Simulation summary

crystal, system, theory, remark, result
ZnF2(110) facet, "ligand transfer F* + AlCl(CH3)2 → Cl* + AlF(CH3)2, which hands Cl to a top Zn atom (originally bonded to 5 F), 1.65 nm² cell", ωB97M-V//r²SCAN+rVV10, not checked against measurements, "ΔE_ads before reaction (negative if bound) -2.10 eV; ΔE_rxn (separated reactants → adsorbed products, before desorption) -1.79 eV; energy change of reaction at infinite separation of reactants and products, using the lowest-energy form of the surface found -0.50 eV"
Mn solute at the (11-21)[1-100] symmetrical tilt grain boundary in hcp Ru, one solute atom per 0.84 nm², RPBE, the same calculation in r2SCAN missed its lab check, "impurity segregation energy from substitutional solution in bulk ruthenium, energetically most favourable site (negative if bound) -0.28 eV"
amorphous oxide of Ga and Zn in the atomic ratio 1:2, "Zn atom (bonded to 4 O; 3.99 Å from the defect) at an O vacancy (charge 0; the missing O was bonded to 1 Ga and 3 Zn; nearest metals Zn at 1.5 Å, Ga at 1.7 Å, Zn at 2.0 Å, Zn at 3.1 Å and Zn at 3.2 Å)", r²SCAN, not checked against measurements; a learned potential made the glass; with the core hole its sign may differ, "initial-state ΔBE(Zn 1s) vs. the Zn mean in the defect-free film -0.28 eV; initial-state contribution to the Zn 1s binding energy shift, referenced to the same atom with no defect present -0.24 eV"
the gas-phase dissociative electron attachment e⁻ + InBr3(PMe3) → InBr2(PMe3)⁻ + Br, -, ωB97M-V//ωB97X-D3(BJ), not checked against measurements, thermochemical threshold at 0 K 0.83 eV